DFT results

* Cu2Zr8InMg (space group I4/mmm, No. 139): MACE-MPA-0 (machine-learned potential) (remark: without LO-TO splitting) ω_max(Γ) 246 cm-1
* BiBa2Rb2Sb (space group P-4m2, No. 115), in the unit cell of K2Ba2BiSb: PET-MAD-S 1.6 (machine-learned potential) (remark: without LO-TO splitting) ω_max(Γ) 124 cm-1
* Ag3SiF7 (space group Cm), +4.5% biaxial strain in the (100) plane: GGA-PBEsol (remark: without LO-TO splitting) ω_max(Γ) 702 cm-1
* MgSnN2 (space group R3m): r2SCAN meta-GGA (remark: without LO-TO splitting) ω_max(Γ) 682 cm-1
* SnHf3 (space group Pm-3m, No. 221): HISS (remark: without LO-TO splitting) ω_max(Γ) 156 cm-1
* CaRaSe2 (space group R-3m, No. 166): r2SCAN meta-GGA (remark: without LO-TO splitting) ω_max(Γ) 199 cm-1
* NbHfC2 (space group R3m, No. 160), in the unit cell of TiNbC2: HSE06 hybrid DFT (remark: without LO-TO splitting) ω_max(Γ) 806 cm-1
* Pb3Sn3Si2 (space group P3m1, No. 156), +1% (0001) biaxial strain: GGA-PBEsol (remark: without LO-TO splitting) ω_max(Γ) 396 cm-1